{"formula": "*CH3CH2CH2CH3 → *CH3CH2CH2CH2 + *H over Mo(110)", "xc": "RPBE//rev-vdW-DF2", "remark": "not checked against measurements", "surface reaction energy ΔE, each adsorbate in its own cell [eV]": -0.42}
{"formula": "InGaZnO4 (amorphous, quench rate = 270 K/ps)", "case": "Zn atom (bonded to 4 O; 2.77 Å from the defect) at interstitial H (charge +1; as a hydroxyl; nearest metals In at 2.4 Å, In at 2.6 Å, Zn at 2.8 Å, Zn at 2.8 Å and Ga at 2.8 Å)", "xc": "r²SCAN", "remark": "such values missed their lab check; a learned potential made the glass", "⁶⁷Zn quadrupole coupling C_Q (eQV_zz/h) [MHz]": -27.3, "quadrupolar asymmetry parameter ηQ": 0.52}
{"formula": "gaseous CoCp(CO)", "case": "name: carbonyl(cyclopentadienyl)cobalt", "xc": "ωB97X-D3(BJ)", "Hirshfeld atomic charge of Co [e]": 0.15, "charge on the Cp moiety from Hirshfeld population analysis [e]": -0.13, "Hirshfeld (stockholder) charge of bound CO [e]": -0.02, "Hirshfeld Nα − Nβ for the Co atom": 1.88, "integrated spin density on the cyclopentadienyl moiety (Hirshfeld partitioning)": 0.14, "unpaired spin population on the carbon monoxide ligand from Hirshfeld analysis": -0.02}
{"formula": "pristine α-Al2O3(0001)", "case": "ordered monolayer of the phosphonic acid C8H19O3P (R-PO(OH)2 → RPO3H* + H*, R = octyl, H* on a surface anion), 2.56 molecules/nm², 1 per cell", "xc": "BEEF-vdW on rev-vdW-DF2 geometries", "remark": "this kind of calculation missed its lab check; such changes were mostly too negative; protons moved, so the layer isn't quite the equation's product; includes a rearrangement of the surface", "surface-dipole contribution to the work function change on coating (vacuum-level step, no band bending) [eV]": -0.29}
{"formula": "OH-terminated amorphous SiO2 (4.1 OH nm⁻²)", "case": "reaction O-[C3H9Si]* + Ir(acac)3 → O-Ir(acac)2* + [C3H9Si]acac (Ir(acac)3 = tris(acetylacetonato)iridium) at a full inhibitor layer of (dimethylamino)trimethylsilane (bound by SiMe3(NMe2) + H* → SiC3H9* + C2H7N; 2.8 per nm²), less one molecule per cell,, A = 1.45 nm² per cell", "xc": "r2SCAN+rVV10", "remark": "not checked against measurements; a higher saddle may lie on the way; one patch of a glass that a learned potential made; the slab has a lower form", "energy of the transition state with respect to the separated reactants [eV]": 2.37, "activation energy from the adsorbed state [eV]": 3.17}
{"formula": "one Na atom on free-standing monolayer GaS with one S vacancy in the upper face", "xc": "HSE06+rVV10 on r2SCAN+rVV10 geometries", "remark": "the same calculation in r2SCAN+rVV10 missed its lab check", "adsorption energy at the most stable site, relative to the isolated atom (positive = bound) [eV]": 1.81, "saddle-point energy for passing through, measured from the free-atom limit [eV]": 1.42, "ΔE_min (ref. adatom on pristine sheet) [eV]": -1.01, "saddle-point energy for permeation through the sheet, relative to an adatom on the pristine sheet [eV]": 2.22}
{"formula": "hexagonal aluminium nitride (AlN)", "sg": "P63mc, #186", "case": "primary Al recoil, B4 (wurtzite) structure, knock-on atom with 4 bonds to N, 192-atom box at 0 K, impulse about 3° from directly away from one first neighbour and 67° from directly towards a first neighbour, at 72° to the c axis, Al atom at forward distance 4.2 Å and lateral offset 1.3 Å, one simulation with 29.7 eV initial kinetic energy", "xc": "r2SCAN molecular dynamics", "ΔE_pot at 3.86 fs (relative to the pristine crystal) [eV]": 2.09, "ΔE_pot at 5.42 fs (relative to the pristine crystal) [eV]": 3.36, "ΔE_pot at 7.02 fs (relative to the pristine crystal) [eV]": 4.68, "ΔE_pot at 11.18 fs (relative to the pristine crystal) [eV]": 8.37, "ΔE_pot at 16.74 fs (relative to the pristine crystal) [eV]": 11.61, "ΔE_pot at 24.63 fs (relative to the pristine crystal) [eV]": 17.44}
{"formula": "c-elemental silicon", "case": "substitutional Y, off-centre Y configuration, q = +1, n_def = 1 × 10^20 cm^-3, phonon–electron scattering omitted", "xc": "HSE06 (partly with r2SCAN force constants) + T-matrix and Boltzmann transport", "remark": "the same calculation in r2SCAN missed its lab check on dopants that give free carriers; rough, as its electronic state depends on the k-points", "phonon thermal conductivity at 300 K with mean free paths limited to 20 nm by boundary scattering [W/mK]": 11.4, "phonon thermal conductivity at 300 K with mean free paths limited to 100 nm by boundary scattering [W/mK]": 18.9, "phonon thermal conductivity at 300 K with mean free paths limited to 1000 nm by boundary scattering [W/mK]": 26.3}
{"formula": "(111) face of TiN with a complete NH adlayer in the bulk-continuation nitrogen sites", "case": "reaction N-H* + MoCl5 → N-MoCl4* + HCl, A = 0.93 nm² per cell", "xc": "r2SCAN+rVV10", "Bader net atomic charge of the reacting H at the saddle point [e]": 0.34, "Bader net atomic charge of the reacting Mo at the saddle point [e]": 1.71, "Bader net atomic charge of the reacting Cl at the saddle point [e]": -0.31}
{"formula": "clean Ru(0001) surface", "case": "reaction [C5H14NSi]* + Hf(OtBu)4 → OtBu* + [C5H14NSi]Hf(OtBu)3* (Hf(OtBu)4 = tetrakis(tert-butoxo)hafnium) at a full inhibitor layer of (dimethylamino)trimethylsilane (bound by SiMe3(NMe2) → SiC5H14N* + ½ H2; 1.9 per nm²), supercell area 1.57 nm², p_gas = 10 Pa", "xc": "transition-state theory on rev-vdW-DF2//r2SCAN+rVV10", "remark": "not checked against measurements; a structure isn't fully relaxed; from a constrained structure, not a true saddle; with estimated vibrations", "log k (base 10, k in s⁻¹) for the surface reaction from the adsorbed state at 250 °C": -10.5}
{"formula": "interstitial H in amorphous In-Ga oxide (In:Ga = 1:2)", "case": "180-atom sample no. 5, Fermi level at the conduction band minimum, against ½H2", "xc": "DD-PBE0", "remark": "a learned potential made the glass; the activation energy is too high, to judge by measurements", "formation plus migration energy for long-range diffusion, from the lowest-energy site, charge state +1 [eV]": 1.06}
{"formula": "tetragonal moly disilicide (MoSi2)", "sg": "I4/mmm, #139", "case": "C11b phase, under uniaxial tensile stress along [111]", "xc": "r²SCAN", "initial modulus of elasticity [GPa]": 500}
{"formula": "isolated system of one neutral chromium atom and one neutral strontium atom", "case": "lowest electronic state found, head-on collision, vs. center-of-mass energy", "xc": "scalar-relativistic PBE0", "remark": "not checked against measurements", "turning-point distance for a collision energy of 1000 eV [Å]": 0.574, "turning-point distance for a collision energy of 3000 eV [Å]": 0.3957}
{"formula": "hydroxyl-covered monoclinic HfO2(-111) with OH densities of 2.3 nm⁻² (terminal) and 2.3 nm⁻² (bridging)", "case": "surface Hf atom (bonded to 6 O, and to N of the adsorbate; 1.6 Å below the adsorbate-free surface's top heavy atom) beside the adsorbed product of the step O-H* + SiMe2(NMe2)2 → O-SiMe2(NMe2)* + HNMe2, surface coverage 0.76 nm⁻²", "xc": "HSE06 ΔSCF on r2SCAN+rVV10 geometries", "remark": "its lab check passed, but had no case like this; its calibration, in a metal, may not carry over; the product may have lower forms; less sure for a transition metal in a compound", "Hf 4f7/2 BE (vs. E_vac of the adsorbate-free surface, one-point calibration to experiment) [eV]": 21.52}
{"formula": "4H-SiC(000-1) with bilayer-height steps and H termination away from the reaction site", "case": "reaction H2O(g) → OH* + H* (dissociative adsorption; OH goes to the Si atom and H to the C atom) at an atom of a step's edge and the lower terrace's nearest (bare Si and bare C), A = 2.62 nm² per surface cell", "xc": "RPBE//r2SCAN+rVV10", "remark": "not checked against measurements", "energy of the product relative to the separated reactants [eV]": -3.81}
{"formula": "gas-phase reaction Ru(PhEt)(cod) → Ru(cod) + PhEt", "case": "PhEt: ethylbenzene, cod: 1,5-cyclooctadiene", "xc": "a collision-limit estimate on CCSD(T)//PBE0-D3(BJ)", "remark": "not checked against measurements", "upper-bound log10 k(p→∞) at 200 °C, with k in s⁻¹": -10.9, "upper-bound log10 k(p→∞) at 300 °C, with k in s⁻¹": -5.4, "upper-bound log10 k(p→∞) at 400 °C, with k in s⁻¹": -1.6}